{"formula": "MgTe", "sg": "F-43m", "xc": "TASK", "calculated Eg^dir − Eg (TASK) [eV]": 0.35}
{"formula": "AlGaSb2", "sg": "P-4m2", "xc": "TASK", "calculated Eg^dir − Eg (TASK) [eV]": 0.20}
{"formula": "cubic pyrochlore Ca2Nb2O7", "xc": "TASK", "calculated Eg^dir − Eg (TASK) [eV]": 0.00}
{"formula": "stannite-type Cu2Se4SiZn", "xc": "TASK", "calculated Eg^dir − Eg (TASK) [eV]": 0.00}
{"formula": "CuIn3P2Se2", "sg": "P-4m2", "xc": "TASK", "calculated Eg^dir − Eg (TASK) [eV]": 0.00}
{"formula": "N6Ti3W", "sg": "Cmc2_1", "xc": "TASK", "calculated Eg^dir − Eg (TASK) [eV]": 0.28}
{"formula": "cotunnite-type BaBrCl", "xc": "TASK", "calculated Eg^dir − Eg (TASK) [eV]": 0.00}
{"formula": "Na3O4V", "sg": "Pmn2_1", "xc": "TASK", "calculated Eg^dir − Eg (TASK) [eV]": 0.05}
{"formula": "Ba2Li3N4Ta", "sg": "C2/c", "xc": "TASK", "calculated Eg^dir − Eg (TASK) [eV]": 0.09}
{"formula": "N2SrTi", "sg": "P4/nmm", "xc": "TASK", "calculated Eg^dir − Eg (TASK) [eV]": 0.00}
{"formula": "Au2Se3", "sg": "Fdd2", "xc": "TASK", "calculated Eg^dir − Eg (TASK) [eV]": 0.14}
{"formula": "AcAgSe2", "sg": "P2_1/c", "xc": "TASK", "calculated Eg^dir − Eg (TASK) [eV]": 0.00}
{"formula": "spinel HgIn2S4", "xc": "TASK", "calculated Eg^dir − Eg (TASK) [eV]": 0.24}
{"formula": "CuPS3", "sg": "P4_2/mnm", "xc": "TASK", "calculated Eg^dir − Eg (TASK) [eV]": 0.09}
{"formula": "BeCdSi2P4", "sg": "I-4", "xc": "TASK", "calculated Eg^dir − Eg (TASK) [eV]": 0.09}
{"formula": "Cs2F7Pa", "sg": "C2/c", "xc": "TASK", "calculated Eg^dir − Eg (TASK) [eV]": 0.00}
{"formula": "Li2P2Zr", "sg": "P-3m1", "xc": "TASK", "calculated Eg^dir − Eg (TASK) [eV]": 0.84}
{"formula": "Br4Nb", "sg": "C2/m", "xc": "TASK", "calculated Eg^dir − Eg (TASK) [eV]": 0.02}
{"formula": "AlCuSe4Si", "sg": "I-4", "xc": "TASK", "calculated Eg^dir − Eg (TASK) [eV]": 0.16}
{"formula": "Ag3As2Cs3", "sg": "R-3m", "xc": "TASK", "calculated Eg^dir − Eg (TASK) [eV]": 0.24}
{"formula": "Al3CuSb2Te2", "sg": "P-4m2", "xc": "TASK", "calculated Eg^dir − Eg (TASK) [eV]": 0.03}
{"formula": "O5SiZn2", "sg": "Imm2", "xc": "TASK", "calculated Eg^dir − Eg (TASK) [eV]": 0.04}
{"formula": "Sr2CeO4", "sg": "Pbam", "xc": "TASK", "calculated Eg^dir − Eg (TASK) [eV]": 0.08}
{"formula": "wolframite-type ScNbO4", "sg": "P2/c", "xc": "TASK", "calculated Eg^dir − Eg (TASK) [eV]": 0.09}
{"formula": "AlKSb4", "sg": "Pnma", "xc": "TASK", "calculated Eg^dir − Eg (TASK) [eV]": 0.00}
{"formula": "O12SnV4", "sg": "P-1", "xc": "TASK", "calculated Eg^dir − Eg (TASK) [eV]": 0.01}
{"formula": "LaCuS2", "sg": "P21/c", "xc": "TASK", "calculated Eg^dir − Eg (TASK) [eV]": 0.00}
{"formula": "Ag2SiTe4Zn", "sg": "I-4", "xc": "TASK", "calculated Eg^dir − Eg (TASK) [eV]": 0.00}
{"formula": "La3Lu2Ga3O12", "sg": "Ia-3d", "xc": "TASK", "calculated Eg^dir − Eg (TASK) [eV]": 0.00}
{"formula": "Al4SiC4", "sg": "P63mc", "xc": "TASK", "calculated Eg^dir − Eg (TASK) [eV]": 0.71}
{"formula": "Ba2BrP7", "sg": "P2_1/m", "xc": "TASK", "calculated Eg^dir − Eg (TASK) [eV]": 0.29}
{"formula": "Cd4ZnSe5", "sg": "I-4", "xc": "TASK", "calculated Eg^dir − Eg (TASK) [eV]": 0.00}